Calculated properties

crystal; system; method; remark; cation layer 1 effective coordination number (layers numbered from the higher-vacuum-level side); cation layer 2 effective coordination number (layers numbered from the higher-vacuum-level side); cation layer 3 effective coordination number (layers numbered from the higher-vacuum-level side); cation layer 4 effective coordination number (layers numbered from the higher-vacuum-level side); cation layer 5 effective coordination number (layers numbered from the higher-vacuum-level side); cation layer 6 effective coordination number (layers numbered from the higher-vacuum-level side)
unsupported 6-cation-layer Hf₀.₅Zr₀.₅O₂ (001) slab cleaved from the monoclinic P21/c phase; Hf and Zr in alternate planes, with 1 H2O taken up on each face per 27 Å² cell; r2SCAN+rVV10; "not checked against measurements; sensitive to the arrangement of H"; 6.2; 6.6; 6.7; 6.7; 6.6; 6.2